We ran HSE06+BSE on I2 Li4 O1 in No. 139 and found that its binding energy of the lowest direct exciton is 0.630 eV, its energy of the lowest bright exciton is 5.100 eV and its refractive index at 589 nm with excitons is 2.203. When Ba2 Ca1 Si6 in No. 148 is calculated with HSE06 (remark: doubtful: it includes the strain energy of another functional's geometry), the energy of mixing from BaSi2 and CaSi2 in the P-3m1 structure is 9.003 meV/atom. We ran HSE06 on V3 W5 in No. 123 (remark: without LO-TO splitting) and found that its top optical phonon is 336 cm⁻¹. When Hf1 Pt2 S6 in No. 12 is calculated with LDA (remark: doubtful: it includes the strain energy of another functional's geometry), the energy of formation is -0.94 eV per atom. When Cu2CdSiSe4 in I-42m is calculated with optB88-vdW, the energy of formation is -0.37 eV per atom. When RbC2O2 in C2/m (on the lattice of CsC2O2) is calculated with HISS+SOC, the computed band gap is 4.76 eV. We ran r2SCAN on Ag1 Ni2 S4 V1 in No. 111 (ε_[110] = +1.2%, uniaxial) and found that its density of states within about 0.2 eV of the Fermi level is 0.521 states/eV per atom, its spin polarisation near the Fermi level is -97.37 %, its largest spin moment on one atom is 0.757 μB, its energy relative to the unstrained cell is 0.194 meV/atom and its uniaxial stress, positive in tension is 0.320 GPa. We ran HSE03 on Ge1 Ir1 Mn2 in No. 123 and found that its net moment is 1.96 μB per atom. We ran HSEsol on Ag2 Fe1 Pd3 in No. 123 and found that its computed band gap is 0.00 eV. When C4 Si1 Ta1 V2 in No. 156 (ε_biax = -2% in the (10-10) plane) is calculated with r2SCAN+SOC, the density of states within about 0.2 eV of the Fermi level is 0.565 states/eV per atom, the energy relative to the unstrained cell is 11.44 meV/atom and the mean in-plane stress, positive in tension is -7.940 GPa. We ran r2SCAN-L on Au1 Hf2 Mo1 in No. 225 and found that its volume is 18.7 Å³ per atom. We ran PBEsol on HfPtO4 in I41md and found that its volume is 11.7 Å³ per atom. When rhombohedral LaCrO3 is calculated with PBEsol+U (remark: not the ground state), the net moment is 0.60 μB per atom. We ran r2SCAN on Cu2 Na1 P1 S3 Se1 in No. 8 (remark: doubtful) and found that its hole mass (harmonic mean over directions) is 0.796 m_e. When Br2 Ca1 Hg1 in No. 166 is calculated with LDA, the hole mass (harmonic mean over directions) is 1.197 m_e, the elastic constant C11 is 23.75 GPa, the elastic constant C12 is 6.34 GPa, the elastic constant C13 is 3.72 GPa and the elastic constant C33 is 22.19 GPa. When Be3 Se3 Te1 Zn1 in No. 6 is calculated with PET-OMat-S (machine-learned potential), the bulk modulus is 62 GPa.